DFT results

Calculations on S substituting for Si at the coincidence interface of C54 TiSi2(001) with two sheets of graphene (one solute atom per 0.59 nm², matched at 1:4 surface cells, rotated by 0.1°, graphene strained by -2.8% and -3.4%, with a the shortest axis and c the longest) with r2SCAN+rVV10 (remark: not checked against measurements; an idealized interface, with no sites tried inside the graphene) yield a segregation energy from a substitutional site in bulk TiSi2 (negative if bound) (most stable site) of -1.66 eV.

Calculations on W substituting for Ti at the (131) twin boundary in C54 TiSi2 (substituting for Ti 2.6 Å from the boundary plane, one solute atom per 0.73 nm², with a the shortest axis and c the longest) with DFT (r2SCAN) (remark: not checked against measurements) yield a segregation energy from a substitutional site in bulk TiSi2 (negative if bound) of 0.32 eV.

Calculations on Sb-for-Si substitution at the coherent TiSi2(C54)(001)/O-terminated SiO2(α-quartz)(0001) interface (substituting on the most open Si site, one solute atom per 0.59 nm², matched at 1:1 surface cells, rotated by 0.1°, SiO2 strained by -2.9% and -3.4%, with a the shortest axis and c the longest) with DFT (r2SCAN) (remark: not checked against measurements; an idealized interface, with no sites tried inside the SiO2) yield a segregation energy from a substitutional site in bulk TiSi2 (negative if bound) of -1.07 eV.

Calculations on S substituting for Ti at the coincidence interface of C54 TiSi2(001) with Ru(0001) (substituting on the most compressed Ti site, one solute atom per 0.79 nm², matched at 1:3 surface cells, rotated by 29.9°, Ru strained by 2% and 1.4%, with a the shortest axis and c the longest) with DFT (r2SCAN) (remark: not checked against measurements; an idealized interface, with no sites tried inside the Ru) yield a segregation energy from a substitutional site in bulk TiSi2 (negative if bound) of -1.25 eV.

With DFT (PBEsol), we obtain for Cl substituting for Ti at the metastable form of the coincidence interface of C54 TiSi2(001) with N-terminated wurtzite AlN(000-1) (one solute atom per 0.79 nm², matched at 4:9 surface cells, rotated by 0.1°, AlN strained by 2.5% and 1.9%, with a the shortest axis and c the longest) (remark: not checked against measurements; an idealized interface, with no sites tried inside the AlN; the clean interface may be only metastable) a segregation energy from a substitutional site in bulk TiSi2 (negative if bound) (most stable site) of -4.10 eV.

Calculations on S substituting for Ti at the coincidence interface of C54 TiSi2(001) with Ti-terminated TiN(111) (substituting for Ti 0.7 Å from the interface plane, one solute atom per 1.38 nm², matched at 7:19 surface cells, rotated by 4.2°, TiN strained by -3.1% and -3.6%, with a the shortest axis and c the longest) with DFT (r2SCAN) (remark: not checked against measurements; an idealized interface, with no sites tried inside the TiN; may not be fully relaxed; the host has moments that may be an artifact; the interface was relaxed in a higher electronic state) yield a segregation energy from a substitutional site in bulk TiSi2 (negative if bound) of -3.30 eV.

With DFT (r2SCAN), we obtain for B substituting for Si at the coincidence interface of C54 TiSi2(001) with Ta-terminated WC-type TaN(0001) (substituting for Si 0.6 Å from the interface plane, one solute atom per 1.38 nm², matched at 7:19 surface cells, rotated by 4.2°, TaN strained by -1.2% and -1.8%, with a the shortest axis and c the longest) (remark: not checked against measurements; an idealized interface, with no sites tried inside the TaN; the host has moments that may be an artifact) a segregation energy from a substitutional site in bulk TiSi2 (negative if bound) of -1.24 eV.

With DFT (r2SCAN), we obtain for Al substituting for Ti at the coincidence interface of C54 TiSi2(001) with Si-terminated 3C-SiC(111) (substituting on the most open Ti site, one solute atom per 0.59 nm², matched at 3:7 surface cells, rotated by 10.7°, SiC strained by 1.6% and 1%, with a the shortest axis and c the longest) (remark: not checked against measurements; an idealized interface, with no sites tried inside the SiC) a segregation energy from a substitutional site in bulk TiSi2 (negative if bound) of -0.10 eV.